Computed values

With DFT-r2SCAN, we obtain for a neutral Au self-interstitial (Au_i) in AuCu5Sn3Bi3 in P3m1, no. 156 (36-atom supercell) a max. displacement of host atoms of 2.690 Å.

With DFT-PBEsol, we obtain for Cs2ZnSnTe4 in I-42m, no. 121 a calculated E_gap of 0.71 eV.

With r²SCAN+D3(BJ), we obtain for TaMo3Se2S4Te2 in Cm, no. 8 an E_form of -0.82 eV/atom.

With DFT-r2SCAN, we obtain for a Ga-on-In substitution (GaIn) in Mg2Ag2In in P4/mbm, no. 127 (1 of 6 replaced) an energy of substitution of 0.38 eV.